With DFT-r2SCAN, we obtain for the (11-20) face of CoCuLa2O6 (R-3) (5.5 Å thin film) a mean distance to the nearest neighbour of 1.941 Å, a distance between the film's outermost nuclei of 4.854 Å and a shortest distance between two atoms of 1.715 Å.

Calculations on the (010) face of As4In2Sr3 (C2/m) (8.7 Å thin film) with DFT-HSE06 yield a mean distance to the nearest neighbour of 2.723 Å, a distance between the film's outermost nuclei of 6.757 Å and a shortest distance between two atoms of 2.484 Å.

With DFT-r2SCAN, we obtain for the (11-20) face of AgAuSr (P-6m2) (4.7 Å thin film) a mean distance to the nearest neighbour of 2.903 Å, a distance between the film's outermost nuclei of 2.928 Å and a shortest distance between two atoms of 2.790 Å.

With DFT-PBEsol, we obtain for the (110) face of RhSm (Pm-3m) (9.7 Å thin film) a mean distance to the nearest neighbour of 2.829 Å, a distance between the film's outermost nuclei of 7.506 Å and a shortest distance between two atoms of 2.747 Å.

Calculations on the (001) surface of ZrCoSi (Pnma) (14.1 Å film) with DFT-r2SCAN yield a mean distance to the nearest neighbour of 2.428 Å, a distance between the film's outermost nuclei of 12.91 Å and a shortest distance between two atoms of 2.242 Å.

With DFT-PBEsol, we obtain for the (100) face of Ga2InSn (P4/nmm) (9.8 Å thin film) a mean distance to the nearest neighbour of 2.896 Å, a distance between the film's outermost nuclei of 7.646 Å and a shortest distance between two atoms of 2.792 Å.

With r2SCAN+D3(BJ), we obtain for an atomically thin sheet of STeTi (P2/m) (N = 2 layers) a mean distance to the nearest neighbour of 2.530 Å, a height between the outermost atoms of 10.18 Å and a mean spacing of the layers of 6.451 Å.

Calculations on the (110) surface of Ti4TaRu (C2/m) (11.6 Å film) with DFT-r2SCAN yield a mean distance to the nearest neighbour of 2.572 Å, a distance between the film's outermost nuclei of 10.17 Å and a shortest distance between two atoms of 2.444 Å.